Calculated properties

Q: What does WC give for GaAlPd4S6 [P1] (remark: doubtful: it includes the strain energy of another functional's geometry)?
A: The enthalpy of mixing ΔH_mix from the Cm end members Pd2GaS3 and Pd2AlS3 is 0.951 meV per atom.